formula; space group; case; method; result
ZnAg₂Ge; Fm-3m, #225; on the lattice of LiAg2Ge; GGA-PBE; "mean distance to the nearest neighbour 2.786 Å; mean distance from the Zn site to its 8 nearest neighbours 2.786 Å"
WTiV₂Si₄; Pmm2, #25; -2.25% biaxial strain in the (100) plane, other dimensions held; GGA-PBEsol; "mean distance to the nearest neighbour 2.481 Å; shortest distance from V to its first shell of neighbours 2.446 Å; longest distance from V to its first shell of neighbours 3.022 Å"
Lu₂ScAlO₆; R-3, #148; +2.25% shear strain between [1-100] and [0001]; GGA-PBEsol; "mean distance to the nearest neighbour 1.977 Å; shortest distance from O to its first shell of neighbours 1.892 Å; longest distance from O to its first shell of neighbours 2.402 Å"
SnSiC2; P3m1; +2.4% biaxial strain in the (0001) plane, other dimensions held; GGA-PBE; "mean distance to the nearest neighbour 2.015 Å; shortest distance from Si to its first shell of neighbours 1.877 Å; longest distance from Si to its first shell of neighbours 2.068 Å"
B2 nickel monoaluminide; -; +2% uniaxial strain along [111], other dimensions held; GGA-PBEsol; "mean distance to the nearest neighbour 2.485 Å; shortest distance from Ni to its first shell of neighbours 2.485 Å; longest distance from Ni to its first shell of neighbours 2.529 Å"
lutetium tantalate; P-4m2, #115; on the lattice of ScTaO4; GGA-PBE; "mean distance to the nearest neighbour 2.075 Å; mean distance from the Lu site to its 4 nearest neighbours 2.138 Å"
GeAs₂STe₃; -; 2D form, on the lattice of GeSb2STe3; DFT-LDA; "mean distance to the nearest neighbour 2.768 Å; height between the outermost atoms 9.474 Å; mean distance from the As site to its 6 nearest neighbours 2.778 Å"
CsCdF3; Pm-3m; on the lattice of CsMgF3; r²SCAN; "mean distance to the nearest neighbour 2.271 Å; mean distance from the Cd site to its 6 nearest neighbours 2.097 Å"
In₂AlAs₂Sb; Imm2, #44; +2.25% shear strain between [010] and [001]; GGA-PBE; "mean distance to the nearest neighbour 2.627 Å; shortest distance from Al to its first shell of neighbours 2.547 Å; longest distance from Al to its first shell of neighbours 2.686 Å"
HfSnO₄; P-4m2, #115; on the lattice of HfTiO4; GGA-PBE; "mean distance to the nearest neighbour 2.030 Å; mean distance from the Sn site to its 4 nearest neighbours 2.031 Å"
SrZn₂; Imma, #74; on the lattice of LaZn2; GGA-PBEsol; "mean distance to the nearest neighbour 2.769 Å; mean distance from the Sr site to its 16 nearest neighbours 3.366 Å"
La₂Ag₂ZnSn; Pc, #7; on the lattice of La2Pd2ZnSn; GGA-PBEsol; "mean distance to the nearest neighbour 2.763 Å; mean distance from the Ag site to its 3 nearest neighbours 2.691 Å"
magnesium zirconate; Cm, #8; -3.6% biaxial strain in the (001) plane, other dimensions held; r²SCAN; "mean distance to the nearest neighbour 1.985 Å; shortest distance from Zr to its first shell of neighbours 1.957 Å; longest distance from Zr to its first shell of neighbours 2.254 Å"
Zn₄SnSiO₈; I-4, #82; -1.5% biaxial strain in the (110) plane, other dimensions held; GGA-PBEsol; "mean distance to the nearest neighbour 1.826 Å; shortest distance from Zn to its first shell of neighbours 1.918 Å; longest distance from Zn to its first shell of neighbours 1.978 Å"
Ag; R-3m; +3% uniaxial strain along [1-100], other dimensions held; r²SCAN; "mean distance to the nearest neighbour 2.887 Å; shortest distance from Ag to its first shell of neighbours 2.887 Å; longest distance from Ag to its first shell of neighbours 2.952 Å"
TaIr3; Pm-3m; on the lattice of FeIr3; GGA-PBE; "mean distance to the nearest neighbour 2.705 Å; mean distance from the Ta site to its 12 nearest neighbours 2.705 Å"
indium monotelluride; -; 2D form, on the lattice of InSe; GGA-PBE; "mean distance to the nearest neighbour 2.801 Å; height between the outermost atoms 5.875 Å; mean distance from the Te site to its 3 nearest neighbours 2.810 Å"
ordered Ta₀.₈Nb₀.₂N; Amm2, #38; -3% biaxial strain in the (001) plane, other dimensions held; GGA-PBEsol; "mean distance to the nearest neighbour 2.163 Å; shortest distance from Nb to its first shell of neighbours 2.167 Å; longest distance from Nb to its first shell of neighbours 2.197 Å"
Ti2SiGe; Pmma; +4.5% biaxial strain in the (100) plane, other dimensions held; GGA-PBEsol; "mean distance to the nearest neighbour 2.647 Å; shortest distance from Ge to its first shell of neighbours 2.648 Å; longest distance from Ge to its first shell of neighbours 2.650 Å"
Ta₃Al; Pm-3n, #223; on the lattice of W3Al; GGA-PBEsol; "mean distance to the nearest neighbour 2.550 Å; mean distance from the Ta site to its 14 nearest neighbours 2.879 Å"
Bi₂Sc₂SeTe₅; -; 2D form; GGA-PBEsol; "mean distance to the nearest neighbour 2.858 Å; height between the outermost atoms 7.163 Å; lattice constant a 4.151 Å; lattice constant b 7.339 Å; mean distance from the Sc site to its 6 nearest neighbours 2.910 Å"
ThSbTe; P4/nmm, #129; +1.5% biaxial strain in the (001) plane, other dimensions held; r²SCAN; "mean distance to the nearest neighbour 3.278 Å; shortest distance from Te to its first shell of neighbours 3.346 Å; longest distance from Te to its first shell of neighbours 3.382 Å"
BaAl2HfO6; P4/mmm; on the lattice of BaFe2HfO6; GGA-PBE; "mean distance to the nearest neighbour 2.033 Å; mean distance from the Al site to its 6 nearest neighbours 1.917 Å"
ilmenite-type lithium tantalate; -; +1.8% shear strain between [11-20] and [0001]; GGA-PBE; "mean distance to the nearest neighbour 1.963 Å; shortest distance from Li to its first shell of neighbours 2.153 Å; longest distance from Li to its first shell of neighbours 2.362 Å"
Mo3VTe8; P-6m2; +3% biaxial strain in the (0001) plane, other dimensions held; rev-vdW-DF2; "mean distance to the nearest neighbour 2.748 Å; shortest distance from Mo to its first shell of neighbours 2.756 Å; longest distance from Mo to its first shell of neighbours 2.758 Å"
WTi₄C₅; R-3m, #166; +3% biaxial strain in the (10-10) plane, other dimensions held; GGA-PBE; "mean distance to the nearest neighbour 2.183 Å; shortest distance from W to its first shell of neighbours 2.190 Å; longest distance from W to its first shell of neighbours 2.216 Å"
aluminium arsenate; I-4, #82; -3% uniaxial strain along [001], other dimensions held; GGA-PBEsol; "mean distance to the nearest neighbour 1.706 Å; shortest distance from As to its first shell of neighbours 1.696 Å; longest distance from As to its first shell of neighbours 1.696 Å"
NbSeTe; -; 2D form; GGA-PBEsol; "mean distance to the nearest neighbour 2.645 Å; height between the outermost atoms 3.672 Å; lattice constant a 3.499 Å; lattice constant b 6.132 Å; mean distance from the Nb site to its 8 nearest neighbours 2.852 Å"
HfZrO4; Pmmn; +2% biaxial strain in the (001) plane, other dimensions held; GGA-PBEsol; "mean distance to the nearest neighbour 2.084 Å; shortest distance from Zr to its first shell of neighbours 2.088 Å; longest distance from Zr to its first shell of neighbours 2.089 Å"
CoNi₃Ge₂Si₂; Pm, #6; +1.5% biaxial strain in the (001) plane, other dimensions held; GGA-PBEsol; "mean distance to the nearest neighbour 2.305 Å; shortest distance from Ge to its first shell of neighbours 2.335 Å; longest distance from Ge to its first shell of neighbours 2.800 Å"
ScZnAlO₄; R3m, #160; -3% biaxial strain in the (0001) plane, other dimensions held; GGA-PBEsol; "mean distance to the nearest neighbour 1.888 Å; shortest distance from Al to its first shell of neighbours 1.800 Å; longest distance from Al to its first shell of neighbours 1.869 Å"
ordered Cd₀.₅Zn₀.₅O; P-4m2, #115; +4.5% shear strain between [110] and [001]; DFT-LDA; "mean distance to the nearest neighbour 2.010 Å; shortest distance from Zn to its first shell of neighbours 1.959 Å; longest distance from Zn to its first shell of neighbours 1.963 Å"